crystal, symmetry, system, theory, remark, result, measured
FeZrVO6 (iron zirconium vanadium oxide), "C2/m, monoclinic", -, PBE+U, -, a-axis length 17.32 Å; lattice constant b 3.379 Å; unit cell dimension c 10.11 Å; conventional unit-cell parameter β 108.7 degrees, -
SnGeTi4O12, "C2, monoclinic", -, PBEsol, doubtful, m_e* 1.89 mₑ, -
ScGe2SbSe5, P3m1, -, LDA+SOC, -, m_e* 0.19 mₑ, -
PbSe (lead selenide), -, nanosheet, r²SCAN, doubtful, electron affinity χ 4.35 eV, -
SrCaZr2O6 (strontium calcium zirconium oxide), "P4/mmm, tetragonal", -, rigid-ion Morse (force field), without LO-TO splitting, top zone-centre optical mode 920 cm-1, -
ordered Mg0.75Zn0.25O, "Pm-3m, cubic", -, r²SCAN, without LO-TO splitting, top zone-centre optical mode 532 cm-1, -
Sc2Al3B3N8, "Pm, monoclinic", at 8 gigapascals, PBEsol, -, hole eff. mass (directional harmonic avg.) 1.308 mₑ, -
2H-SiC, "P63mc, hexagonal", "uniaxial strain ∥ [0001]: +1%, transverse dimensions constant", WC, -, computed minimum direct band gap 3.912 eV, "unstrained SiC (cubic, F-43m): smallest direct gap = 6.0 eV (300 K)"
Au-Cu-Sn compound Au3CuSn4, "P2/m, monoclinic", -, r²SCAN, -, formation enthalpy -0.10 eV per atom, -
HfTaCN, "P4/mmm, tetragonal", -, PBEsol, -, average volume per atom 11.2 Å³/atom, -
MgO (magnesium oxide), "P63/mmc, hexagonal", -, PBE0@PBE, -, computed minimum direct band gap 5.101 eV, "MgO (rock-salt, Fm-3m): band gap = 7.8 eV (approximate)"
Ga4As3Sb, R3m, -1.6% biaxial strain in the (0001) plane, GFN1-xTB (tight binding), -, E_strain 4.783 meV/atom; direction-averaged in-plane stress σ_ip (positive for tension) -1.922 GPa, -
ordered NiSi0.75Ge0.25, "Pm, monoclinic", biaxially strained by -2.25% in the (001) plane, PBE, -, a-axis length 5.093 Å; lattice constant b 3.332 Å; unit cell dimension c 5.828 Å; calculated density 6.576 g/cm3; ⟨d_NN⟩ 2.290 Å; shortest Si nearest-neighbour distance 2.268 Å, -
hexagonal InGaO3, P63/mmc, +3% uniaxial strain along [0001], PBEsol, -, total (electronic + ionic) dielectric constant 13.5, -
AlBNP, "P3m1, trigonal", -, r²SCAN, -, formation enthalpy -0.90 eV per atom, -
CrWO5 (chromium tungsten oxide), "P4/n, tetragonal", -, PBE+U, -, formation enthalpy -1.94 eV per atom, -
Mn2CO4, "Fddd, orthorhombic", -, PBE+U, -, formation enthalpy -1.85 eV per atom, -
Au2P3, C2/m, +4.5% uniaxial strain along [001], mBJ, -, computed energy band gap 0.00 eV, -
Co2HfSi2 (cobalt hafnium silicide), "I4/mmm, tetragonal", "under biaxial strain of -4.5% in the (001) plane, other dimensions fixed", MACE-MPA-0 (machine-learned potential), -, E_strain 76.12 meV/atom; direction-averaged in-plane stress σ_ip (positive for tension) -21.55 GPa, -
Au3Zn3SnGe (gold zinc tin germanide), "Pm, monoclinic", -, PBE, -, DOS near E_F (about ±0.2 eV) 0.309 states/eV per atom, -
BiNbO4 (bismuth niobium oxide), "Cmmm, orthorhombic", at 16 gigapascals, PBEsol, -, a-axis length 6.995 Å; lattice constant b 6.996 Å; unit cell dimension c 3.153 Å; calculated density 7.876 g/cm3; ⟨d_NN⟩ 1.992 Å; shortest O nearest-neighbour distance 1.895 Å, BiNbO4 (phase not stated) at ambient pressure: density = 7.297 g/cm³ (from XRD lattice parameters)
CSi5N8, "R-3m, rhombohedral", -, GFN1-xTB (tight binding), doubtful, hole eff. mass (directional harmonic avg.) 4.336 mₑ, -
cubic HfO2, Fm-3m, at 8 GPa, PBE, -, calculated density 10.88 g/cm3; ⟨d_NN⟩ 2.185 Å; shortest interatomic distance involving Hf 2.185 Å, "HfO2 (cubic, Fm-3m) at ambient pressure: density = 10.43 g/cm³"
orthorhombic PtSi, -, biaxially strained by +2% in the (001) plane, LDA, -, DOS near E_F (about ±0.2 eV) 0.226 states/eV per atom; E_strain 10.37 meV/atom; direction-averaged in-plane stress σ_ip (positive for tension) 5.499 GPa, -
HfWTe8 (hafnium tungsten telluride), "P422, tetragonal", -, PBEsol, -, a-axis length 6.478 Å; unit cell dimension c 6.857 Å; calculated density 7.983 g/cm3; ⟨d_NN⟩ 2.836 Å, -
cubic SrTiO3, Pm-3m, "-3% uniaxial strain along [001], other dimensions held", rigid-ion Morse (force field), -, "E_strain 9.606 meV/atom; σ (uniaxial, tension positive) -8.950 GPa", -
Mn2SeTe, R3m, no spin, LDA, doubtful, DOS near E_F (about ±0.4 eV) 1.654 states/eV per atom, -
MgCdZnS3, P3m1, "+2.4% biaxial strain in the (0001) plane, other dimensions held", PBE, -, ⟨d_NN⟩ 2.461 Å; shortest Zn nearest-neighbour distance 2.372 Å; longest Zn bond length in the first coordination shell 2.482 Å, -
Hf2SiC, "P4/mmm, tetragonal", -, PET-OMAD-S (machine-learned potential), -, elastic constant C44 47.44 GPa; VRH Poisson's ratio 0.295; polycrystalline longitudinal elastic wave velocity v_l 5.143 km s⁻¹; isotropic aggregate V_S 2.775 km s⁻¹; Debye characteristic temperature from elastic data 370.3 K, -
C15 HfZn2, -, "[001], [110] shear strain component = +1.5%", revPBE, -, DOS near E_F (about ±0.2 eV) 1.111 states/eV per atom, -
Sb2O3, Fdd2, on the lattice of Au2O3, r²SCAN, -, hole eff. mass (directional harmonic avg.) 0.394 mₑ, -
ordered Sc0.5In0.5N, "R-3m, rhombohedral", -, PET-MAD-S 1.6 (machine-learned potential), -, formation enthalpy -1.08 eV per atom, -